HSE06 run on intermetallic ZrRhGa (space group #189) finished: enthalpy of formation = -1.02 eV atom⁻¹
r2SCAN run on intermetallic Ru₂PtPdNi₄ (space group #25) finished: enthalpy of formation = 0.19 eV atom⁻¹